First-principles data

amorphous oxide of In and Ga in the atomic ratio 1:5, O atom (bonded to 3 Ga; 2.54 Å from the defect) at an O vacancy holding two H (charge +2; as one H on metal and a hydroxyl; the missing O was bonded to 3 Ga; nearest metals Ga at 1.9 Å, Ga at 2.2 Å, Ga at 2.3 Å, In at 3.5 Å and Ga at 3.7 Å) / LAK on r²SCAN geometries (remark: such values missed their lab check; a learned potential made the glass) / quadrupole coupling C_Q of ¹⁷O 5.65 MHz
amorphous oxide of In and Ga in the atomic ratio 1:1, O atom (bonded to 5 In; 3.56 Å from the defect) at an O vacancy (charge 0; the missing O was bonded to 3 In and 1 Ga; nearest metals Ga at 1.6 Å, In at 2.1 Å, In at 2.3 Å, In at 2.6 Å and In at 3.2 Å) / DFT-r2SCAN (remark: such values missed their lab check; a learned potential made the glass) / quadrupole coupling C_Q of ¹⁷O 1.91 MHz / field-gradient asymmetry η 0.41